[r2SCAN meta-GGA] Ni6SnTe2 (space group I4mm): density of states at the Fermi energy = 0.56 per eV per atom
[r2SCAN meta-GGA] orthorhombic Mg4GaSn3 (space group Pmm2): plasma frequency = 4.88 eV, square root of the mean-square Fermi velocity = 7.74 ×10⁵ m/s, interconnect figure of merit ρλ = 17.3 ×10⁻¹⁶ Ω m², ħω_p,min = 4.51 eV, maximum plasma frequency = 5.52 eV, resistivity scaling figure of merit ρλ for the best axis = 14.8 ×10⁻¹⁶ Ω m²
[r2SCAN+rVV10] C13H15AlN2 (space group P-1): VB1–VB2 splitting = 0.22 eV
[r2SCAN meta-GGA] orthorhombic Y2Fe2Rh2IrB4 (space group Fmmm): electron occupation of the 5d subshell per iridium atom = 7.8, band center ε_5d − E_F of occupied Ir states = -3.49 eV, electron occupation of the 2p subshell per boron atom = 2.5, band center ε_2p − E_F of occupied B states = -3.65 eV
[r2SCAN+rVV10] monoclinic C4H6S4 (space group P21/c): average Bader volume of C = 10.1 Å³, average Bader volume of H = 5.7 Å³, average Bader volume of S = 25.0 Å³
[r2SCAN meta-GGA] Zr6CuZn5 (space group Immm): spectral position of the reflectivity minimum = 450 nm, dip reflectance = 50 %
[r2SCAN meta-GGA] MgNi3Zn2 (space group P4/mmm): density of states at the Fermi energy = 0.29 per eV per atom
[r2SCAN meta-GGA] orthorhombic CoAl3 (space group Pnma): average Bader volume of Co = 31.7 Å³, average Bader volume of Al = 8.1 Å³
[r2SCAN+U] orthorhombic Bi2NiRuO8 (space group Cmmm): effective mass of electrons = 1.50 m_0
[r2SCAN+U+rVV10 shifted to the HSE06 gap] rhombohedral Ca2MnI6 (space group R-3): refractive index perpendicular to the c axis at 589 nm = 2.08, refractive index along the c axis at 589 nm = 2.05
[r2SCAN+U] tetragonal MnWO4 (manganese(II) tungstate) (space group I-4m2): zz component of the Mn electric-field-gradient tensor in its principal axis system = 6.17 ×10²¹ V/m², (V_xx − V_yy)/V_zz at the Mn site = 0.00, Mn quadrupolar coupling magnitude = 49.2 MHz, highest-frequency Mn NQR line = 14.8 MHz, zz component of the W electric-field-gradient tensor in its principal axis system = -24.2 ×10²¹ V/m², (V_xx − V_yy)/V_zz at the W site = 0.00
[r2SCAN meta-GGA] hexagonal CaPt2Zn3 (space group P6/mmm): reflectivity (450 nm) = 45 %, reflectivity (550 nm) = 60 %, reflectivity (633 nm) = 75 %, reflectivity (650 nm) = 75 %
[r2SCAN meta-GGA] hexagonal La3NiIr2Sn3 (space group P-62m): V/N = 22.7 Å³ per atom
[r2SCAN meta-GGA] orthorhombic Sc8Ru2Zn (space group Imm2): optical absorption per unit volume of a small spherical particle in water between 400 and 700 nm = 13 μm²/μm³, optical absorption per unit volume of a small spherical particle in water between 700 and 1350 nm = 4.5 μm²/μm³
[r2SCAN meta-GGA] orthorhombic Ca2In5Sn (space group Pbam): ε_2^inter(0.5 eV) = 85, ε_2^inter(0.75 eV) = 44, ε_2^inter(1 eV) = 61, ε_2^inter(1.25 eV) = 42, ε_2^inter(1.5 eV) = 27, ε_2^inter(2 eV) = 15
[r2SCAN meta-GGA] tetragonal MgNi9Al2 (space group P4/mmm): magnetization = 0.28 T, Fermi-level spin polarization = -57 %
[r2SCAN meta-GGA] Nb2CrSi2 (space group P4/mbm): formation enthalpy = -0.55 eV/atom
[r2SCAN meta-GGA] tetragonal MoFeIr6 (space group P4/mmm): formation enthalpy = -0.24 eV/atom
[r2SCAN meta-GGA] RbCm2F8 (space group C2/m): nearest-neighbour distance d(Cm–F) = 2.29 Å, minimum rubidium–fluorine bond distance d_min = 2.88 Å
[r2SCAN+rVV10] monoclinic C8H6AgNO2 (space group P21/c): average Bader volume of Ag = 23.9 Å³, average Bader volume of C = 9.3 Å³, average Bader volume of O = 15.3 Å³, average Bader volume of N = 12.5 Å³, average Bader volume of H = 5.4 Å³
[r2SCAN meta-GGA] HfFeIn5 (space group P4/mmm): formation enthalpy = -0.03 eV/atom
[HSE06 hybrid DFT] monoclinic Li2YScTe4 (space group P2/m): calculated minimum direct energy gap = 1.39 eV, bandgap calculated with spin–orbit coupling (SOC) = 1.06 eV, calculated smallest direct gap including spin–orbit coupling (SOC) = 1.06 eV
[r2SCAN meta-GGA] rhombohedral Nb6Zn7 (space group R-3m): real relative permittivity (n² − k²) at 633 nm = -0.22, absorptive part ε_2 of the complex permittivity for 633 nm light = 26
[r2SCAN meta-GGA] CsSm(SeO3)2 (space group C2/c): effective mass of electrons at an angle of 16° to the normal of the (100) plane = 0.95 m_0, electron effective mass at 16° from the c axis = 4.2 m_0, effective mass of electrons along the crystallographic b axis = 5.4 m_0